First-principles data

## AgBiCu2F8 in I422, tetragonal
r2SCAN and HSE06 results
ε_inf: 2.78
lattice contribution to the static dielectric constant: 7.53
RI: 1.67
birefringence: 0.021
normal-incidence reflectance below the band gap: 0.063
αe: 14.3 Å³ per formula unit

## SrBi2Al2O7 in R32, rhombohedral
r²SCAN results
ε_inf: 3.43
lattice contribution to the static dielectric constant: 8.10
RI: 1.85
birefringence: 0.144
normal-incidence reflectance below the band gap: 0.089
αe: 21.3 Å³ per formula unit

## GeOF2 in Pnna
r2SCAN and r2SCAN+rVV10 results
ε_inf: 2.22
lattice contribution to the static dielectric constant: 1.92
RI: 1.49
birefringence: 0.067
normal-incidence reflectance below the band gap: 0.039
αe: 3.91 Å³ per formula unit

## gehlenite (Ca2Al2SiO7)
r²SCAN results
ε_inf: 2.85
lattice contribution to the static dielectric constant: 5.94
RI: 1.69
birefringence: 0.023
normal-incidence reflectance below the band gap: 0.066
αe: 13.5 Å³ per formula unit
expt.: refractive index = 1.669 (gehlenite, at 589 nm), size of the birefringence = 0.011 (gehlenite, at 589 nm, approximate value)

## FeCrTeO6 in P42nm
r2SCAN+U and HSE06 results
ε_inf: 4.78
lattice contribution to the static dielectric constant: 8.11
RI: 2.19
birefringence: 0.161
normal-incidence reflectance below the band gap: 0.139
αe: 12.7 Å³ per formula unit

## Zn2SnSiN4 in Pmn21, orthorhombic
r²SCAN results
ε_inf: 5.61
lattice contribution to the static dielectric constant: 4.86
RI: 2.37
birefringence: 0.070
normal-incidence reflectance below the band gap: 0.165
αe: 13.6 Å³ per formula unit

## RbH3P2O6 in P-1, triclinic
r²SCAN results
ε_inf: 2.37
lattice contribution to the static dielectric constant: 5.59
RI: 1.54
birefringence: 0.027
normal-incidence reflectance below the band gap: 0.045
αe: 11.9 Å³ per formula unit

## BaIn2O4 in Pnma, orthorhombic
r²SCAN results
ε_inf: 4.43
lattice contribution to the static dielectric constant: 9.63
RI: 2.11
birefringence: 0.053
normal-incidence reflectance below the band gap: 0.127
αe: 12.7 Å³ per formula unit

## melilite-type Na2ZnV2O7
r²SCAN results
remark: has imaginary modes
ε_inf: 3.06
RI: 1.75
birefringence: 0.160
normal-incidence reflectance below the band gap: 0.074
αe: 16.8 Å³ per formula unit
maximum polar-mode LO frequency ωLO: 995 cm⁻¹

## MnZrSnO6 in P42nm, tetragonal
r2SCAN+U and HSE06 results
ε_inf: 5.24
lattice contribution to the static dielectric constant: 14.5
RI: 2.29
birefringence: 0.139
normal-incidence reflectance below the band gap: 0.154
αe: 14.3 Å³ per formula unit

## SnS2O6F2 in P21/c
r2SCAN and r2SCAN+rVV10 results
ε_inf: 2.76
lattice contribution to the static dielectric constant: 8.58
RI: 1.66
birefringence: 0.067
normal-incidence reflectance below the band gap: 0.062
αe: 13.7 Å³ per formula unit

## kyawthuite (BiSbO4) in C2/c
r²SCAN results
ε_inf: 4.95
lattice contribution to the static dielectric constant: 14.9
RI: 2.23
birefringence: 0.112
normal-incidence reflectance below the band gap: 0.144
αe: 10.7 Å³ per formula unit

## holmium aluminum garnet (Ho3Al5O12)
r²SCAN results
ε_inf: 3.40
lattice contribution to the static dielectric constant: 7.84
RI: 1.84
birefringence: 0.000
normal-incidence reflectance below the band gap: 0.088
αe: 22.7 Å³ per formula unit
expt.: refractive index = 1.8567 (at 589 nm)

## PdF2 in Pa-3, cubic
HSE06 results
ε_inf: 3.54
RI: 1.88
birefringence: 0.000
normal-incidence reflectance below the band gap: 0.093
αe: 4.14 Å³ per formula unit

## huntite-type GdCr3(BO3)4
HSE06 results
ε_inf: 3.72
RI: 1.93
birefringence: 0.089
normal-incidence reflectance below the band gap: 0.101
αe: 22.2 Å³ per formula unit

## Na3BeAlSi2O8 in P21212, orthorhombic
HSE06 results
ε_inf: 2.34
RI: 1.53
birefringence: 0.005
normal-incidence reflectance below the band gap: 0.044
αe: 13.2 Å³ per formula unit

## BaMnB2O5 in P21/c, monoclinic
r2SCAN+U and HSE06 results
ε_inf: 2.91
lattice contribution to the static dielectric constant: 4.82
RI: 1.70
birefringence: 0.047
normal-incidence reflectance below the band gap: 0.068
αe: 10.9 Å³ per formula unit

## Sr7CaIr2O12 in R32, rhombohedral
HSE06 results
ε_inf: 4.18
RI: 2.05
birefringence: 0.046
normal-incidence reflectance below the band gap: 0.118
αe: 39.4 Å³ per formula unit

## SrSbAsO6 in P312, trigonal
HSE06 results
ε_inf: 3.16
RI: 1.78
birefringence: 0.163
normal-incidence reflectance below the band gap: 0.078
αe: 12.1 Å³ per formula unit

## SrCuSbOSe2 in P21/m
HSE06 results
ε_inf: 8.59
RI: 2.93
birefringence: 0.953
normal-incidence reflectance below the band gap: 0.241
αe: 21.8 Å³ per formula unit

## CrSnAsO6 in P42nm, tetragonal
r2SCAN+U and HSE06 results
ε_inf: 4.30
lattice contribution to the static dielectric constant: 7.63
RI: 2.07
birefringence: 0.127
normal-incidence reflectance below the band gap: 0.122
αe: 11.6 Å³ per formula unit

## Sr5Bi2OS in P4/mmm, tetragonal
HSE06 results
ε_inf: 6.87
RI: 2.62
birefringence: 0.108
normal-incidence reflectance below the band gap: 0.201
αe: 44.2 Å³ per formula unit

## RbBrO4 in Pnma
r²SCAN results
ε_inf: 2.34
lattice contribution to the static dielectric constant: 3.45
RI: 1.53
birefringence: 0.002
normal-incidence reflectance below the band gap: 0.044
αe: 8.02 Å³ per formula unit

## Tl4CdV5O15Cl in P4, tetragonal
HSE06 results
ε_inf: 3.89
RI: 1.97
birefringence: 0.088
normal-incidence reflectance below the band gap: 0.107
αe: 53.5 Å³ per formula unit

## In4SiS4 in Cc, monoclinic
r2SCAN and r2SCAN+rVV10 results
ε_inf: 11.2
lattice contribution to the static dielectric constant: 24.4
RI: 3.35
birefringence: 0.497
normal-incidence reflectance below the band gap: 0.292
αe: 42.1 Å³ per formula unit

## Ba3InRhO6 in R-3c, rhombohedral
r²SCAN results
ε_inf: 4.84
lattice contribution to the static dielectric constant: 9.61
RI: 2.20
birefringence: 0.202
normal-incidence reflectance below the band gap: 0.141
αe: 23.2 Å³ per formula unit

## MgZn7O8 in Cm, monoclinic
HSE06 results
ε_inf: 3.62
RI: 1.90
birefringence: 0.016
normal-incidence reflectance below the band gap: 0.097
αe: 21.0 Å³ per formula unit

## Sr2LaTaN4 in Pmn21, orthorhombic
r²SCAN results
ε_inf: 5.32
lattice contribution to the static dielectric constant: 7.87
RI: 2.31
birefringence: 0.133
normal-incidence reflectance below the band gap: 0.156
αe: 22.0 Å³ per formula unit

## BaCdO2 in Pnma, orthorhombic
HSE06 results
ε_inf: 4.31
RI: 2.08
birefringence: 0.019
normal-incidence reflectance below the band gap: 0.122
αe: 8.48 Å³ per formula unit

## CaPdF6 in R-3
HSE06 results
ε_inf: 2.47
RI: 1.57
birefringence: 0.022
normal-incidence reflectance below the band gap: 0.049
αe: 8.92 Å³ per formula unit

## monoclinic NdNbO4
r²SCAN results
ε_inf: 4.40
lattice contribution to the static dielectric constant: 16.2
RI: 2.10
birefringence: 0.102
normal-incidence reflectance below the band gap: 0.126
αe: 10.2 Å³ per formula unit

## BaCa6O(AsO4)4 in R-3m
HSE06 results
ε_inf: 2.98
RI: 1.73
birefringence: 0.004
normal-incidence reflectance below the band gap: 0.071
αe: 37.3 Å³ per formula unit